Calculated properties

When theta-CuGa₂ is calculated with PET-OMat-S (machine-learned potential), the VRH shear modulus G is 18.38 GPa, the modulus of elasticity (Hill average) is 50.83 GPa, the elastic stiffness coefficient c11 is 107.5 GPa, the elastic stiffness coefficient c12 is 35.20 GPa, the elastic stiffness coefficient c13 is 68.65 GPa and the elastic stiffness coefficient c33 is 98.93 GPa.
When ZrO2 (space group P42/nmc) is calculated with PW91 (remark: doubtful), the hole effective mass (harmonic mean over directions) is 1.497 m0.